Boron on a lattice site next to manganese at an interstitial site in Si (elemental silicon) (total spin moment of 5 μB in the +1 charge state and 4 μB in the 0 charge state) was studied in r2SCAN meta-GGA (remark: this method missed its lab check), where its charge-state transition level (+1/0) referenced to the VBM equals 0.37 eV and its donor ionization energy (+1/0) equals 0.41 eV. Within HSE06 hybrid DFT, a substitutional manganese impurity at the magnesium site in magnesium aluminium oxide spinel (Fd-3m) (remark: less sure for a partly filled d or f shell; the host's gap may be too narrow; this method missed its lab check) is found to have a charge-state transition level (+3/+2) referenced to the VBM of 0.39 eV, a charge-state transition level (+3/+2) under the CBM of 6.79 eV, a charge-state transition level (+2/+1) referenced to the VBM of 0.92 eV, a charge-state transition level (+2/+1) under the CBM of 6.26 eV, a charge-state transition level (+1/0) referenced to the VBM of 2.04 eV and a donor ionization energy (+1/0) of 5.14 eV. Within r²SCAN-D4/SMD//B3LYP-D4, the aqueous cleavage of the Si-O bond of SiF-O at a corner of the prism Si6O9, on the edge between its two triangles, whose other corners bear H (a cluster model of SiO2) by acid hydrolysis with H3O⁺ (associative attack at 1 molar etchant, with 3 more water molecules included explicitly) (remark: this method missed its lab check; probably too high, as the hydronium must stay beside the bond) is found to have a reactant-complex free energy at 25 °C, referenced to the free reactants of 35.5 kJ/mol, a ΔG of TS1 for Si-O bond formation at 25 °C with respect to the separate reactants of 72.5 kJ/mol, a Gibbs free energy of the first intermediate (adduct) relative to the separated reactants at 25 °C of 66.5 kJ/mol, a relative free energy of TS2 at 25 °C (Si-O bond formation, separated reactants taken as zero) of 91.3 kJ/mol, a relative Gibbs energy of the adduct INT2 (25 °C, separated reactants as zero) of 85.0 kJ/mol and a Gibbs free energy of the third intermediate (adduct) relative to the separated reactants at 25 °C of 96.1 kJ/mol. A substitutional antimony impurity at the tungsten site in hexagonal WC (tungsten monocarbide) (P-6m2) (Δμ_i ≤ 0 and vacancy E_f ≥ 0 as the only bounds on the rich limits, no limits from other compounds) was studied in optB86b-vdW on r²SCAN geometries (remark: not checked against measurements), where its dissolution energy of Sb from bulk Sb (W-rich) equals 6.30 eV and its dissolution energy of Sb from bulk Sb (C-rich) equals 5.81 eV. diffusion of subsurface O toward the Al-terminated NiAl(100) surface (1.5 at./nm² of O, subsurface-to-surface migration between the most stable sites, starting depth up to 2.15 Å) was studied in r²SCAN+rVV10 on rescaled rev-vdW-DF2 geometries (remark: not checked against measurements; run without spin, though it may be magnetic), where its overall activation barrier E_a (not ZPE-corrected) equals 0.58 eV. Within PBEsol ΔSCF on r²SCAN+rVV10 geometries, a surface Ti atom (bonded to 5 O, and to F of the adsorbate; 1.6 Å below the adsorbate-free surface's top heavy atom; one of 3 alike) beside intact adsorbed HfF4 on anatase TiO2(001) hydroxylated to 4.7 terminal OH groups/nm² (coverage 0.78 × 10¹⁴ cm⁻²) (remark: its lab check passed, but had no case like this; the real surface's full reconstruction is left out; less sure for a transition metal in a compound) is found to have a Ti 2p3/2 chemical shift referenced to the substrate's own Ti 2p3/2 line of 0.02 eV. layered hexagonal (held flat) AlN with Zn on 16.7% of the cation sites and Hf on 16.7% of the cation sites (clamped to the wurtzite phase's (0001) plane at -3% biaxial strain, one quasi-random Al32Zn8Hf8N48 cell) was studied in r²SCAN+rVV10, where its effective number of nearest neighbors of N equals 3.2 and its average bond distance of N to its bonded neighbors equals 1.836 Å. A substitutional zirconium impurity at the silicon site next to potassium at an interstitial site in α-quartz silicon(IV) oxide (charge 0, spin 1/2, about C1 symmetry, nucleus: O with 1 Si at 1.58 Å, 1 Zr at 2.02 Å and 1 K at 2.58 Å, 2.02 Å from the atom with the most spin) was studied in r²SCAN on HSE06 geometries (remark: this charge is never the stable one; in a test radical the isotropic part was over 25% off the all-electron value), where its ¹⁷O hyperfine coupling (A_xx + A_yy + A_zz)/3 equals -13.8 MHz and its anisotropic ¹⁷O hyperfine coupling constant b (A∥ = a + 2b) equals -2.00 MHz. Within r2SCAN meta-GGA, the recoil ejection of N from the surface of initially bare TiN(100), with N replaced by 3 Cl at 2.8 per nm² (T = 0 K, cell area A = 0.71 nm², outward recoil ⊥ surface, N bound to 4 substrate Ti atoms, height −2.65 Å relative to the topmost atom) (remark: not checked against measurements) is found to have a ΔE for removal of neutral N to infinity (all atoms frozen) of 8.21 eV. An O atom (bonded to 4 In; 3.33 Å from the defect) at interstitial H (charge +1; as a hydroxyl; nearest metals In at 2.5 Å, In at 2.5 Å, In at 2.6 Å, In at 3.1 Å and Ga at 3.3 Å) in amorphous In-Ga-Zn oxide (In:Ga:Zn = 3:2:1) was studied in LAK on r²SCAN geometries (remark: such values missed their lab check; a learned potential made the glass), where its C_Q(¹⁷O) equals -1.65 MHz. Within r2SCAN meta-GGA, a Ga atom (bonded to 4 O; 3.66 Å from the defect) at an O vacancy holding one H (charge -1; as H on metal; the missing O was bonded to 1 Ga and 3 Zn; nearest metals Zn at 1.9 Å, Zn at 2.0 Å, Ga at 2.1 Å, Zn at 2.7 Å and Ga at 2.8 Å) in amorphous In-Ga-Zn oxide (In:Ga:Zn = 1:3:6) (remark: not checked against measurements; a learned potential made the glass; metals trap two of the electrons, and in HSE06 such forms are almost never as stable as charge +1; without the cell's charged background, about 0.2 eV higher per unit of positive charge; with the core hole its sign may differ) is found to have an initial-state gallium 1s core-electron binding energy minus its mean value in the film without defects of -0.16 eV and a change in the atom's initial-state Ga 1s binding energy on introducing the defect of -0.18 eV. Within HSE06 hybrid DFT, W on Ga's site with added H near the interface of amorphous SiO2 on amorphous InGaZnO4 (0.3 Å into the amorphous InGaZnO4 from interface 1) (remark: one site in one model; the passivant doesn't stay bonded at the defect; its depth differs with its charge; this method missed its lab check) is found to have an isotropic W-183 hyperfine coupling constant of the atom with the largest spin density, charge state +2 of -82.6 MHz. Within HSE06 on r²SCAN geometries, MgZnO2:Ce (space group Pmc2₁) with Ce substituting 12.5% of Zn, [Ce_Zn] = 2.6×10²¹ cm⁻³ (ordered alloy supercell, periodic charge-neutral doping, pristine r2SCAN lattice constants, SOC not included) (remark: not checked against measurements; one dopant per cell can't show mixed charge states) is found to have a free-electron density normalized to the dopant density (n/N_dop) of 1. the reaction CH3OH* → CH3O* + H* on Mo(110) precovered with 1.1 PhMe per nm² (1.75 nm² cell) was studied in optB88-vdW//rev-vdW-DF2 (remark: the same calculation in rev-vdW-DF2 missed its lab check on clean surfaces' barriers; the clean surface's cell may differ in width), where its change in transition-state energy from the clean surface, with both energies relative to the gas equals 0.08 eV. Within r²SCAN+rVV10//rev-vdW-DF2, CH3* on Br-precovered Al-terminated γ-TiAl(110) (7.3 Br per nm²) (1.37 nm² surface supercell) (remark: the same calculation in rev-vdW-DF2 missed its lab check on clean surfaces; the surface itself rearranges; an adsorbed state may be short-lived; the layer has a lower arrangement that the search missed; may include a further rebuilding of the surface; the slab's lower magnetic state isn't used) is found to have an adsorbate binding energy (negative = attractive) of -2.16 eV. Within r²SCAN-D4/SMD//B3LYP-D4, cleavage of the Si–C bond in Si(OH)3-CH3, a molecular model of low-k organosilicate glass, by aqueous HF (associative attack at 1 molar etchant, with 6 more water molecules included explicitly) (remark: this method missed its lab check) is found to have an effective activation Gibbs energy at 25 °C (maximum rise above the lowest preceding minimum, reactants included) of 150.5 kJ/mol and a common logarithm of the transition-state theory (TST) rate per bond per second in 1 molar etchant at 25 °C of -13.6.